## CaLa4Te5 [I4/mmm]
PBEsol with spin–orbit coupling results
resistivity temperature coefficient α at 300 K: 0.34 % per K
specific electrical resistance at 77 K: 6.6 μΩ·cm
electrical resistivity ρ at 300 K of a 8 nm wire oriented along the most favourable of the three axes: 43 μΩ·cm
300 K current-weighted mean free path of conduction electrons: 6.1 nm
Drude relaxation time at 300 K: 10 fs
electronic heat conductivity λe at 300 K by the Wiedemann–Franz–Lorenz law: 23 W m-1 K-1

## ordered GeSe0.875S0.125 [P-1]
r²SCAN+rVV10 and r²SCAN results
effective LO phonon energy ħω_LO: 27 meV

## BaCo2(AsO4)2 [R-3], at 600 K
r²SCAN+U results
lattice heat conductivity: 1.6 W m-1 K-1
isotopically pure lattice thermal conductivity: 1.6 W m-1 K-1
lattice thermal conductivity of a polycrystal with 100 nm grains: 1.5 W m-1 K-1
thermal diffusivity α (lattice only): 0.57 mm²/s
isochoric heat capacity Cv: 2.89 MJ/(m³ K)
heat-capacity-weighted mean anharmonic linewidth relative to frequency (%): 5.3

## Li2SrTa2O7 [I4/mmm], mobile holes (h⁺)
HSE06 with spin–orbit coupling results
900 K Seebeck coefficient when doped to 1e+18 carriers per cubic centimeter: 834 uV/K
900 K Seebeck coefficient when doped to 1e+19 carriers per cubic centimeter: 636 uV/K
900 K Seebeck coefficient when doped to 1e+20 carriers per cubic centimeter: 438 uV/K
900 K Seebeck coefficient when doped to 1e+21 carriers per cubic centimeter: 247 uV/K